Computed values

the gas-phase reaction Hf(MeCp)(OiPr)3 → Hf(MeCp)H(OiPr)2 + Me2CO by r2SCAN-D4//PBE0-D3(BJ) (remark: not checked against measurements) → ΔrH(298 K) 202.5 kJ mol⁻¹
oxidative-addition channel of the gas-phase Ir(acac)(CO)₂ + HI reaction leading to IrH(acac)I(CO)₂, acac: acetylacetonate by PW6B95-D3(BJ)//ωB97X-D3(BJ) (remark: the same calculation in ωB97M-V missed its lab check on transition metals' reaction enthalpies; the path may end in a higher isomer of the product) → reaction enthalpy ΔHr (298 K) -66.7 kJ mol⁻¹
BBr₃ + Si₂H₆ → BHBr₂ + SiH₃SiH₂Br (gas-phase ligand exchange) by CCSD(T)//ωB97X-D3(BJ) (remark: not checked against measurements) → reaction enthalpy ΔHr (298 K) -21.2 kJ mol⁻¹
gas-phase reaction Al(N(CH3)2)2(MeCp) → Al(MeCp) + CH3N(CH3)N(CH3)CH3 by CCSD(T)//PBE0-D3(BJ) (remark: not checked against measurements) → heat of reaction, ΔH, at 298 K 264.2 kJ mol⁻¹
the gas-phase reaction Cu(hfac)(vtms) → Cu(hfac) + vtms, hfac: hexafluoroacetylacetonate, vtms: vinyltrimethylsilane, SiC5H12 by ωB97M(2)//PBE0-D3(BJ) (remark: not checked against measurements) → heat of reaction, ΔH, at 298 K 195.9 kJ mol⁻¹
gas-phase reaction Si(CH3)3(OC(CH3)(CHC(CH3)(O))) → Si(CH3)3(OC(CH3)(CHCO)) + CH3 by ωB97M(2)//PBE0-D3(BJ) → heat of reaction, ΔH, at 298 K 355.1 kJ mol⁻¹
the gas-phase silylation Si(OCH3)4 + Si2H6 → CH3OSi(OCH3)(SiH3)OCH3 + SiH3OCH3 by CCSD(T)//ωB97X-D3(BJ) (remark: not checked against measurements) → reaction enthalpy ΔHr (298 K) 47.4 kJ mol⁻¹
the gas-phase reaction SiH3(NsBu2) + NH3 → SiH2(NH2)(NsBu2) + H2 by ωB97M(2)//PBE0-D3(BJ) → ΔrH(298 K) -53.0 kJ mol⁻¹
the gas-phase reaction WF6 + SiH3NHSiH3 → W(N(SiH3)2)F5 + HF, second reactant: a molecular model of an imide bridge; surface modeled: silicon nitride by ωB97M-V//ωB97X-D3(BJ) (remark: not checked against measurements) → reaction enthalpy ΔHr (298 K) 43.4 kJ mol⁻¹, reaction free energy ΔG at 100 °C and 1 bar 51.5 kJ mol⁻¹, reaction free energy ΔG at 200 °C and 1 bar 53.7 kJ mol⁻¹, reaction free energy ΔG at 300 °C and 1 bar 55.8 kJ mol⁻¹, reaction free energy ΔG at 400 °C and 1 bar 57.7 kJ mol⁻¹
gas-phase reaction Ni(CH2CHCH2)2 → Ni(CH2CHCH2) + CH2CHCH2 by ωB97M(2)//PBE0-D3(BJ) (remark: not checked against measurements; far from the other functionals) → heat of reaction, ΔH, at 298 K 418.0 kJ mol⁻¹
gas-phase reaction SbH2(OSiMe3) → SbH + SiMe3(OH) by ωB97M(2)//PBE0-D3(BJ) (remark: not checked against measurements) → ΔrH(298 K) 107.6 kJ mol⁻¹
protolytic elimination of HCl from TaCl₅ + HI to form TaCl₄I in the gas phase by PW6B95-D3(BJ)//ωB97X-D3(BJ) (remark: the same calculation in ωB97M-V missed its lab check on transition metals' reaction enthalpies) → reaction enthalpy ΔHr (298 K) 10.4 kJ mol⁻¹
the gas-phase reaction SiBr(CH3)3 → C2H6 + SiBrCH3 by optB88-vdW//PBE0-D3(BJ) (remark: not checked against measurements) → heat of reaction, ΔH, at 298 K 225.1 kJ mol⁻¹
Ta(CH₃)₃Cl₂ + SiH₂Cl₂ → Ta(CH₃)₂Cl₃ + SiH₂ClCH₃ (gas-phase ligand exchange) by CCSD(T)//ωB97X-D3(BJ) (remark: not checked against measurements) → reaction enthalpy ΔHr (298 K) -67.9 kJ mol⁻¹
gas-phase oxidative addition Ir(EtCp) + SiH2Cl2 → Ir(SiH2Cl)(EtCp)Cl by PBE0-D3(BJ)//ωB97X-D3(BJ) (remark: the same calculation in ωB97M-V missed its lab check on transition metals' reaction enthalpies; strong spin-orbit coupling is left out) → reaction enthalpy ΔHr (298 K) -328.9 kJ mol⁻¹
gas-phase reaction Mo(O)HBr3 → MoOBr2 + HBr by CCSD(T)//PBE0-D3(BJ) (remark: not checked against measurements) → ΔrH(298 K) 67.1 kJ mol⁻¹
gas-phase reaction SeBr2 + NH3 → SeBr(NH2) + HBr by PBE0-D3(BJ) (remark: not checked against measurements) → ΔrH(298 K) 30.1 kJ mol⁻¹, ΔrS(298 K, 1 bar) -4 J/(mol K)
gas-phase reaction cyclo[CHCHCHCHCHCHCHCH] → cyclo[CCHCHCHCHCHCHCH] + H by optB88-vdW//PBE0-D3(BJ) → heat of reaction, ΔH, at 298 K 377.2 kJ mol⁻¹
gas-phase reaction cyclo[C(CHCH2)CHCHCHCHCH] → cyclo[C(CHCH)CHCHCHCHCH] + H by optB88-vdW//PBE0-D3(BJ) (remark: not checked against measurements) → heat of reaction, ΔH, at 298 K 454.5 kJ mol⁻¹
gas-phase reaction Ru(EtCp)Me(CO)2 + NH3 → Ru(EtCp)(NH2)(CO)2 + CH4 by r2SCAN-D4//PBE0-D3(BJ) (remark: not checked against measurements) → ΔrH(298 K) 3.2 kJ mol⁻¹
gas-phase ligand exchange Ir(EtCp)(chd) + Al(CH3)3 → Ir(CH3)(chd) + Al(EtCp)(CH3)2, chd: 1,3-cyclohexadiene by PBE0-D3(BJ)//ωB97X-D3(BJ) (remark: not checked against measurements) → reaction enthalpy ΔHr (298 K) 176.6 kJ mol⁻¹
the gas-phase reaction SiH3(NiPr2) → SiH4 + iPrN=CMe2 by ωB97M-V//PBE0-D3(BJ) in PySCF (remark: not checked against measurements) → ΔrH(298 K) 108.6 kJ mol⁻¹
gas-phase ligand exchange MoH2Cp2 + AlI3 → MoHCp2I + AlHI2 by ωB97M-V//ωB97X-D3(BJ) (remark: not checked against measurements) → reaction enthalpy ΔHr (298 K) 50.2 kJ mol⁻¹, reaction free energy ΔG at 100 °C and 1 bar 46.1 kJ mol⁻¹, reaction free energy ΔG at 200 °C and 1 bar 44.9 kJ mol⁻¹, reaction free energy ΔG at 300 °C and 1 bar 43.6 kJ mol⁻¹, reaction free energy ΔG at 400 °C and 1 bar 42.3 kJ mol⁻¹
gas-phase reaction TaCl3 → TaCl2 + Cl by r2SCAN-D4//PBE0-D3(BJ) (remark: a ground state's spin is unsure) → heat of reaction, ΔH, at 298 K 469.9 kJ mol⁻¹